Computed values

| Crystal | Symmetry | System | Theory | Result | measured |
|---|---|---|---|---|---|
| N2 V1 W1 | P-62m | - | DFT-PBEsol | density of states within about 0.4 eV of the Fermi level 0.483 states/eV per atom; shear modulus (Hill average) 251.4 GPa; Young's modulus (Hill average) 620.5 GPa; highest zone-centre vibration of the computed cell 701.4 cm⁻¹; Poisson's ratio (Hill average) 0.234; longitudinal speed of sound in a polycrystal 7.838 km/s | - |
| As2 Ga3 N1 | Imm2 | - | DFT-HSE06 | density of states within about 0.4 eV of the Fermi level 0.019 states/eV per atom | - |
| Ta4Nb4CoRu | Cmmm | - | DFT (LDA) | density of states within about 0.4 eV of the Fermi level 0.795 states/eV per atom; largest spin moment on one atom 0.000 μB | - |
| Al2 Fe3 Ga1 Ni3 Ta3 | Imm2 | - | MS-PBEl | density of states within about 0.4 eV of the Fermi level 0.329 states/eV per atom; spin polarisation near the Fermi level 39.21 %; largest spin moment on one atom 1.353 μB | - |
| copper germanium sulfide | P31m | - | SOGGA | density of states within about 0.4 eV of the Fermi level 0.384 states/eV per atom | - |
| Au1 Co1 Sn4 | P4/mmm | - | DFT-PBEsol | density of states within about 0.4 eV of the Fermi level 0.505 states/eV per atom | - |
| cadmium aluminum selenide | Cccm | - | DFT-PBEsol | density of states within about 0.4 eV of the Fermi level 0.097 states/eV per atom | - |
| Hg6 In3 Nb2 Ta1 | Cmmm | in the TaNb2Au6In3 lattice | BEEF-vdW | density of states within about 0.4 eV of the Fermi level 0.654 states/eV per atom | - |
| Cd3HgSb4As4 | R3m | - | r²SCAN-L | density of states within about 0.4 eV of the Fermi level 0.357 states/eV per atom | - |
| antiperovskite tetramanganese nitride | - | - | DFT-r2SCAN | density of states within about 0.4 eV of the Fermi level 0.791 states/eV per atom; spin polarisation near the Fermi level -50.12 %; largest spin moment on one atom 3.970 μB | ordered moment 3.53 μB (ε, for Mn, 300 K, corner site Mn I (0,0,0), neutron diffraction) |
| Zr4AgGa | I422 | - | DFT-HSE06 | density of states within about 0.4 eV of the Fermi level 0.752 states/eV per atom | - |
| Nb4Co5Ir3 | P2/m | - | HSE12s | density of states within about 0.4 eV of the Fermi level 0.597 states/eV per atom; spin polarisation near the Fermi level 8.64 %; largest spin moment on one atom 2.464 μB | - |
| Mo2 N3 Zr1 | R32 | - | SCAN+rVV10 | density of states within about 0.4 eV of the Fermi level 0.467 states/eV per atom | - |
| Au2 Cu1 Nb3 Zn6 | Cmmm | - | DFT (LDA) | density of states within about 0.4 eV of the Fermi level 0.412 states/eV per atom | - |
| Al3 Co4 Si1 | Im-3m | - | DFT-PBEsol | density of states within about 0.4 eV of the Fermi level 0.520 states/eV per atom; spin polarisation near the Fermi level 27.47 %; shear modulus (Hill average) 98.38 GPa; Young's modulus (Hill average) 254.5 GPa; highest zone-centre vibration of the computed cell 413.0 cm⁻¹; largest spin moment on one atom 0.363 μB | - |
| Co1 Ni2 Sc3 | P4/mmm | - | BEEF-vdW | density of states within about 0.4 eV of the Fermi level 0.670 states/eV per atom; spin polarisation near the Fermi level 2.16 %; largest spin moment on one atom 0.654 μB | - |
| Ba2 Mn1 O8 Re1 Sr1 | R3m | - | optB88-vdW | density of states within about 0.4 eV of the Fermi level 0.433 states/eV per atom; spin polarisation near the Fermi level 71.21 %; largest spin moment on one atom 1.980 μB | - |
| In4 Ni1 Pd3 | Im-3m | - | DFT-r2SCAN | density of states within about 0.4 eV of the Fermi level 0.365 states/eV per atom; highest zone-centre vibration of the computed cell 186.0 cm⁻¹; energy of mixing from PdIn and NiIn in the Pm-3m structure 20.92 meV/atom | - |
| Ir2 Sc1 Zr1 | C2/m | - | N12 | density of states within about 0.4 eV of the Fermi level 0.621 states/eV per atom | - |
| Hf5 S6 Ti1 | P-62m | under biaxial strain of +2% in the (0001) plane, other dimensions fixed | DFT-PBEsol | density of states within about 0.4 eV of the Fermi level 0.170 states/eV per atom; energy relative to the unstrained cell 13.49 meV/atom; mean in-plane stress, positive in tension 6.366 GPa | - |
| Ag1 Al3 Au1 Sr1 | P63/mmc | - | WC | density of states within about 0.4 eV of the Fermi level 0.315 states/eV per atom | - |
| Si4 Ta3 Te4 Zr1 | I4mm | -1.2% (001) biaxial strain | DFT (LDA) | density of states within about 0.4 eV of the Fermi level 0.392 states/eV per atom | - |
| ordered Sn2Se1.5S1.5 | P2/m | - | r²SCAN+rVV10 | density of states within about 0.4 eV of the Fermi level 0.361 states/eV per atom; highest zone-centre vibration of the computed cell 267.4 cm⁻¹; energy of mixing from Sn2Se3 and Sn2S3 in the R-3m structure 7.635 meV/atom | - |
| InGa5NPBi4 | Pmm2 | on the lattice of InGa5NPSb4 | DFT-PBEsol | density of states within about 0.4 eV of the Fermi level 0.127 states/eV per atom | - |